First-principles data

r²SCAN+rVV10 gives a-In-Zn-Sn-W-O (cation ratio In:Zn:Sn:W = 67:15:9:9) (remark: a learned potential made the glass) a mass density (ρ) of 6.748 g/cm3, a Young's modulus of elasticity of 102 GPa, an average number of nearest neighbors per cation of 5.46, an average bond length of 2.106 Å and a per-atom formation energy of -1.81 eV atom⁻¹.
r²SCAN with HSE06's shift predicts that a-Zr-La-Si-Hf-O (cation ratio Zr:La:Si:Hf = 36:26:26:12) (remark: a learned potential made the glass) has a computed Tauc optical gap of 5.43 eV and a refractive index at 633 nm of 1.977.
r²SCAN with HSE06's shift gives a-Se-Si-Ge-Sb (24 at.% Si, 15 at.% Ge and 10 at.% Sb, balance Se) (remark: a learned potential made the glass; this method failed a lab check: Tauc gap, between like materials) a computed Tauc optical gap of 1.39 eV.
r²SCAN+rVV10 predicts that a-Se-S-Ge (32 at.% S and 5 at.% Ge, balance Se) (remark: a learned potential made the glass) has a mass density (ρ) of 3.552 g/cm3, a Young's modulus of elasticity of 11.6 GPa, an average CN of 2.09, an average bond length of 2.274 Å and a per-atom formation energy of 0.0533 eV atom⁻¹.
r²SCAN+rVV10 gives a-Si-Te-Sb (32 at.% Te and 30 at.% Sb, balance Si) (remark: a learned potential made the glass) a mass density (ρ) of 4.753 g/cm3, a Young's modulus of elasticity of 34.1 GPa, an average CN of 3.13, an average bond length of 2.614 Å and a per-atom formation energy of 0.0979 eV atom⁻¹.
HSE06 gives a-Si20.5Ta11Sc3.9O45.2N19.4 (remark: a learned potential made the glass) a computed electronic gap counting tail states of 3.81 eV.
r²SCAN+rVV10 predicts that a-Si-B-P-O (cation ratio Si:B:P = 71:24:5) (remark: a learned potential made the glass) has a mass density (ρ) of 2.115 g/cm3, a Young's modulus of elasticity of 49.7 GPa, an average number of nearest neighbors per cation of 3.77, an average bond length of 1.566 Å and a per-atom formation energy of -2.83 eV atom⁻¹.
r2SCAN predicts that a-Zn-Sn-Ga-Hf-O (cation ratio Zn:Sn:Ga:Hf = 45:25:18:12) (remark: a learned potential made the glass) has a static dielectric constant ε0 of 13.1.
r2SCAN predicts that a-Mg-Si-Al-O (cation ratio Mg:Si:Al = 50:40:10) (remark: a learned potential made the glass) has a computed electronic gap counting tail states of 4.21 eV.
r2SCAN gives a-Si25.3Sr10Al4.8O43.7N16.2 (remark: a learned potential made the glass) a static dielectric constant ε0 of 8.43.
r2SCAN predicts that a-Sn-Zn-Mg-In-O (cation ratio Sn:Zn:Mg:In = 47:25:23:5) (remark: a learned potential made the glass) has a static dielectric constant ε0 of 13.9.
r²SCAN with HSE06's shift predicts that a-B-K-Si-O (cation ratio B:K:Si = 66:18:16) (remark: a learned potential made the glass) has a computed Tauc optical gap of 7.19 eV and a refractive index at 633 nm of 1.496.
r2SCAN predicts that a-ITZO (In:Sn:Zn = 67:21:12) (remark: a learned potential made the glass) has a static dielectric constant ε0 of 15.7.
r2SCAN predicts that amorphous La57Ti34Y9 oxide (remark: a learned potential made the glass) has a static dielectric constant ε0 of 23.0.
r²SCAN with HSE06's shift predicts that a-Sb-Te-In (32 at.% Te and 19 at.% In, balance Sb) (remark: a learned potential made the glass; this method failed a lab check: Tauc gap, between like materials) has a computed Tauc optical gap of 0.197 eV.
r2SCAN predicts that a-Hf-Zr-Y-Sc-O (cation ratio Hf:Zr:Y:Sc = 36:28:20:16) (remark: a learned potential made the glass) has a static dielectric constant ε0 of 20.1.
r2SCAN gives a-Al19.5Zr10.8Hf9.1Y2.1O31.6N26.9 (remark: a learned potential made the glass) a static dielectric constant ε0 of 18.0.
r2SCAN gives a-Y-Nb-O (cation ratio Y:Nb = 64:36) (remark: a learned potential made the glass) a static dielectric constant ε0 of 23.4.
r2SCAN gives a-Si-S-Ge (34 at.% S and 22 at.% Ge, balance Si) (remark: a learned potential made the glass) a static dielectric constant ε0 of 11.9.
a learned potential predicts that amorphous Mg50Si50 oxynitride with 12% N has a mass density (ρ) of 2.718 g/cm3, a number density of 81.53 atoms/nm³ and a coordination number averaged over all cations of 4.398.
r2SCAN gives a-Ge-S-Se-As (29 at.% S, 23 at.% Se and 14 at.% As, balance Ge) (remark: a learned potential made the glass) a static dielectric constant ε0 of 11.9.
r2SCAN gives a-Ta-Ti-Zr-O (cation ratio Ta:Ti:Zr = 57:23:20) (remark: a learned potential made the glass) a static dielectric constant ε0 of 23.4.
r2SCAN gives amorphous Fe74Sc14B12 (remark: a learned potential made the glass) a mass density (ρ) of 6.454 g/cm3, an average CN of 12.1, an average bond length of 2.602 Å and a per-atom formation energy of 0.0199 eV atom⁻¹.
r²SCAN with HSE06's shift gives amorphous Si50Li23Al15Sr12 oxide (remark: a learned potential made the glass) a computed Tauc optical gap of 6.36 eV and a refractive index at 633 nm of 1.561.
r²SCAN with HSE06's shift gives a-Y-Si-Ti-O (cation ratio Y:Si:Ti = 87:8:5) (remark: a learned potential made the glass) a computed Tauc optical gap of 4.95 eV and a refractive index at 633 nm of 1.970.
r2SCAN gives a-Se-As-Ge-S (19 at.% As, 17 at.% Ge and 5 at.% S, balance Se) (remark: a learned potential made the glass) a static dielectric constant ε0 of 8.90.
r2SCAN predicts that amorphous Si65Al29Y6 oxynitride with 6% N (remark: a learned potential made the glass) has a ΔE_form of -2.869 eV atom⁻¹.
r²SCAN+rVV10 predicts that a-SiB0.259C0.241N0.224 (2.131 g/cc) (remark: a learned potential made the glass) has a Young's modulus of elasticity of 119 GPa, an average bond length of 2.038 Å, a per-atom formation energy of 0.0908 eV atom⁻¹ and a p of -4.6 GPa.
r²SCAN+rVV10 predicts that a-Si-P-Zr-B-O (cation ratio Si:P:Zr:B = 35:30:19:16) (remark: a learned potential made the glass) has a mass density (ρ) of 2.795 g/cm3, a Young's modulus of elasticity of 66.8 GPa, an average number of nearest neighbors per cation of 4.23, an average bond length of 1.694 Å and a per-atom formation energy of -2.82 eV atom⁻¹.
r2SCAN gives amorphous Sb20Sn15Se65 (remark: a learned potential made the glass) a static dielectric constant ε0 of 24.7.
r2SCAN gives a-In-Mg-O (cation ratio In:Mg = 94:6) (remark: a learned potential made the glass) a static dielectric constant ε0 of 15.0.
r²SCAN with HSE06's shift predicts that a-Se-As (24 at.% As, balance Se) (remark: a learned potential made the glass) has a refractive index at 1550 nm of 2.761.